DFT results

[HSE06 + Boltzmann transport with a constant mean free path] Ta4Pd3Te16 (C2/m), r2SCAN structure, axes b < c < a (remark: the same calculation in r2SCAN missed its lab check; without dispersion, so weakly bound layers or chains may lie too far apart; the mean Hall coefficient's sign depends on the scattering that is assumed; may not be converged; so anisotropic that a polycrystal's value can lie far from the mean): 295 K Hall concentration (unsigned, from the mean Hall coefficient) = 0.621 ×10²² cm⁻³, Hall mobility μ_H at 295 K per nanometer of mean free path = 1.99 cm² V⁻¹ s⁻¹
[r²SCAN+rVV10] α-cristobalite SiO2(101) surface with 4.9 single silanol groups per nm², band of the O-H stretch of weakly hydrogen-bonded OH bonded to Mo and Si (one mode per cell) at the reacting site after the step O-MoOCl3* + H → O-MoOCl2* + HCl (earlier: MoOCl4 binds at O-H and loses Cl as HCl), 1.6 nm² cell (remark: the product may have lower forms): mean internuclear distance r of the bonds taking part in the stretch = 0.975 Å, Cartesian force constant of the bonded pair projected onto the bond axis = 44.5 eV/Å², d_HB(H···O) = 2.35 Å
[PBE0-D3(BJ)//ωB97X-D3(BJ)] product-side complex in the gas-phase protolytic ligand exchange SiF3NH2 + NH3 → SiF2(NH2)2 + HF, singlet (remark: not checked against measurements): enthalpy minus the summed enthalpies of the isolated reactants, all at 298 K = 29.5 kJ mol⁻¹
[RPBE//rev-vdW-DF2] dissociation of adsorbed CH3CH2I into CH3CHI* and H* on Ru(0001) bearing 1.3 2,4-dimethylpentadienyl per nm², 1.59 nm² cell, dmpd: 2,4-dimethylpentadienyl (remark: only an estimate, as no saddle converged; the clean surface's cell may differ in width; the clean surface's value is doubtful; further bonds break past the saddle): transition-state energy relative to that on the clean surface, both referenced to the gas phase = 0.93 eV
[r²SCAN+rVV10] otherwise Cl-covered Si(001)-2×1, reaction F* + H* → HF(g) (recombinative desorption) at the two atoms of one dimer (Si-F and Si-H), 2.36 nm² cell: zero-point correction to ΔE_rxn to the separated products = -0.04 eV
[rev-vdW-DF2] Al(C2H5)3 adsorbed on Al/Rh-terminated RhAl(110) precovered with 15.8 Rh per nm², 1.01 nm² cell (remark: an adsorbed state may be short-lived; it may split as it lands): minimum adsorbate–surface Al–Rh distance = 2.41 Å, minimum adsorbate–surface C–Rh distance = 2.11 Å, largest Al-C bond length inside the adsorbate = 2.54 Å, longest C–C bond in the adsorbed species = 1.54 Å
[PBEsol with a finer k-mesh on r²SCAN+rVV10 geometries] orthorhombic (Pca2_1) Hf0.5Zr0.5O2(001) ferroelectric capacitor with Ti-terminated TiN(111) electrodes at zero bias, 8 cation planes thick, ordered alloy, rock-salt TiN strained to fit the film, abrupt single-domain model, polarization counted from cubic fluorite, with Ta in place of all the outermost cations and 1/2 O added for each outermost cation at its top interface, at the bottom electrode (remark: the same calculation in r2SCAN+rVV10 missed its lab check; includes any change in the interface's bonding): Φ_n(P away from electrode) − Φ_n(P toward electrode) = 0.47 eV
[DD-r²SCAN] gallium(III) arsenide, antisite Ga on the As sublattice (GaAs), in its lowest form at each charge: elastic dipole P at charge -2, Fermi level at the valence band maximum, with P_ij = P δ_ij (positive for expansion of the host) = 2.8 eV